DFT results

We ran DD-PBE0 on HSE06 geometries on a Pd_Ga center in GaP (gallium(III) phosphide) (charge 0, spin 3/2, about Td symmetry, nucleus: Ga with 4 P at 2.36 to 2.37 Å, 3.84 Å from the atom with the most spin, mean of 12 alike) (remark: the ground state is unsure; the isotropic part lacks core polarization) and found that its isotropic hf interaction constant a of ⁶⁹Ga is 7.46 MHz and its dipolar hyperfine coupling T(⁶⁹Ga) (A∥ = A_iso + 2T) is 1.81 MHz.

We ran PBEsol on HSE06 geometries on v_Ga-B_Ga in GaAs (gallium(III) arsenide) (charge -2, spin 1/2, about Cs symmetry, nucleus: Ga with 4 As at 2.45 to 2.49 Å, 6.1 Å from the atom with the most spin, mean of 2 alike) (remark: the isotropic part lacks core polarization) and found that its isotropic hf interaction constant a of ⁶⁹Ga is 42.3 MHz and its dipolar hyperfine coupling T(⁶⁹Ga) (A∥ = A_iso + 2T) is 5.70 MHz.

When v_Ga-Sc_Ga in GaN (gallium(III) nitride) (charge -2, spin 1/2, about C1 symmetry, nucleus: Ga with 4 N at 1.92 to 1.96 Å, 1.92 Å from the atom with the most spin, the higher in isotropic coupling's size of 2 such) is calculated with HSE06 hybrid DFT (remark: the isotropic part lacks core polarization), the isotropic hf interaction constant a of ⁶⁹Ga is -103 MHz and the dipolar hyperfine coupling T(⁶⁹Ga) (A∥ = A_iso + 2T) is 1.11 MHz.

When Ga on Al's site next to Y on Al's site in α-Al2O3 [R-3c] (charge +1, spin 1/2, about C1 symmetry, nucleus: Ga with 5 O at 1.84 to 2.10 Å, part of the defect, 2.44 Å from the atom with the most spin) is calculated with PBEsol on HSE06 geometries (remark: the isotropic part lacks core polarization), the isotropic hf interaction constant a of ⁶⁹Ga is -24.7 MHz and the dipolar hyperfine coupling T(⁶⁹Ga) (A∥ = A_iso + 2T) is 0.88 MHz.

When technetium replacing gallium in monoclinic Ga2O3 (charge +3, spin 1/2, on the Ga site with 4 O at a mean 1.84 Å, about Cs symmetry, nucleus: Ga with 6 O at 1.87 to 2.18 Å, 3.35 Å from the atom with the most spin) is calculated with r2SCAN on HSE06 geometries (remark: the isotropic part lacks core polarization; in a test radical the isotropic part was over 25% off the all-electron value), the isotropic hf interaction constant a of ⁶⁹Ga is 13.2 MHz and the dipolar hyperfine coupling T(⁶⁹Ga) (A∥ = A_iso + 2T) is 1.40 MHz.

When N_O-Ga_Zn in ZnO (zinc(II) oxide) (charge +1, spin 1/2, about Cs symmetry, nucleus: Ga with 3 O at 1.87 to 1.88 Å and 1 N at 1.89 Å, part of the defect, 1.89 Å from the atom with the most spin) is calculated with HSE06 hybrid DFT (remark: the isotropic part lacks core polarization), the isotropic hf interaction constant a of ⁶⁹Ga is -115 MHz and the dipolar hyperfine coupling T(⁶⁹Ga) (A∥ = A_iso + 2T) is 2.34 MHz.